| crystal | symmetry | case | theory | remark | result | measured |
|---|---|---|---|---|---|---|
| GeCl2 | P212121 | - | HSE06+BSE | - | index of refraction n at a wavelength of 589 nm accounting for electron-hole attraction 2.595 | - |
| Sr4TeSe3 | R-3m | - | PBEsol | without LO-TO splitting | highest-frequency Γ mode without LO–TO splitting 184 cm⁻¹ | - |
| CaMgRh2N2 | P4/mmm | - | PBEsol | - | c33 683.1 GPa; c44 42.09 GPa; Poisson's ratio (Voigt–Reuss–Hill average) 0.326; longitudinal sound velocity v_l (polycrystalline) 5.812 km/s; v_t (polycrystal) 2.953 km/s; Debye characteristic temperature from elastic data 407.9 K | - |
| Al3InS6 | Cm | under biaxial strain of +2% in the (001) plane | PBEsol | without LO-TO splitting | highest-frequency Γ mode without LO–TO splitting 503 cm⁻¹ | - |
| AlN | F-43m | at 4 GPa | PBE0 | - | calculated E_g 5.31 eV | AlN (zincblende, F-43m) at ambient pressure: band gap = 5.4 eV (298 K) |
| YV2Ge2 | I4/mmm | - | HSE06 | - | E_form -0.67 eV atom⁻¹ | - |
| CsKS | F-43m | - | WC | doubtful | hole eff. mass (directional harmonic avg.) 2.351 m_e | - |
| In4Al2P3Sb3 | P3m1 | uniaxially strained by -0.8% along [11-20] | MACE-MPA-0 (machine-learned potential) | - | lowest Γ-point phonon frequency excluding acoustic modes (imaginary reported as negative) 25.64 cm⁻¹ | - |
| LiCuInAlTeS3 | P1 | - | HSE06 | - | mean atomic volume 22.7 A^3/atom | - |
| MgZr3 | I4/mmm | +1.5% biaxial strain in the (001) plane, other dimensions held | PBEsol | doubtful | average electron speed at the Fermi level 2.473 10⁵ m/s | - |
| Sn2Si3 | Imm2 | at 4.5 GPa | GFN1-xTB (tight binding) | - | mean atomic volume 24.6 A^3/atom | - |
| YRhC2 | Amm2 | - | SCAN+rVV10 | - | near-Fermi-level density of states (DOS, window half-width ≈ 0.2 eV) 0.179 states/eV per atom | - |
| epsilon-InSe | - | uniaxially strained by -2% along [0001] | rev-vdW-DF2 | - | mean atomic volume 29.5 A^3/atom | - |
| CsGaPH | P3m1 | - | r²SCAN+D4 | - | E_form -0.44 eV atom⁻¹ | - |
| BaSiP2O8 | C2/m | - | optB86b-vdW | doubtful: it includes the strain energy of another functional's geometry | E_form -2.78 eV atom⁻¹ | - |
| OsOBr2 | Immm | at the lattice parameters of OsOCl2 | vdW-DF3-opt2 | - | near-Fermi-level density of states (DOS, window half-width ≈ 0.2 eV) 0.245 states/eV per atom; average electron speed at the Fermi level 7.395 10⁵ m/s | - |
| Lu3ScS3O4 | Amm2 | - | r²SCAN | - | E_form -3.10 eV atom⁻¹ | - |
| TiAg | Pmma | - | HSE06 | - | near-Fermi-level density of states (DOS, window half-width ≈ 0.2 eV) 0.583 states/eV per atom; spin polarization around the Fermi energy -8.91 %; highest spin magnetic moment among all atomic sites 1.277 Bohr magnetons | - |
| K3ScCl6 | R-3 | uniaxial ε_[0001] = +2.4%, ε_⊥ = 0 | HSE12 | - | lowest Γ-point phonon frequency excluding acoustic modes (imaginary reported as negative) 54.68 cm⁻¹ | - |
| BaCaY4O8 | F-43m | - | r²SCAN | - | average high-frequency dielectric constant 3.567; zero-frequency electronic refractive index (directional average) 1.889; extraordinary minus ordinary refractive index 0.000 | - |
| SnClBr3 | Cc | - | r²SCAN+D3(BJ) | - | average Sn-site bond length (6 nearest neighbors) 2.619 Å | - |
| SnPtO4 | P2/m | - | LDA | - | E_form -1.44 eV atom⁻¹ | - |
| AsPO2F6 | P-1 | - | r²SCAN+D3(BJ) | - | lattice constant a 5.413 Å; b 6.956 Å; c 7.086 Å; crystal density 3.260 g/cm3; average nearest-neighbor distance ⟨d_NN⟩ 1.609 Å; distance from fluorine to the closest atom in its first coordination shell 1.511 Å | - |
| Sn5ZnS3Se3 | R3 | at the lattice parameters of Cd5ZnS3Se3 | r²SCAN+rVV10+SOC | - | calculated E_g 0.00 eV | - |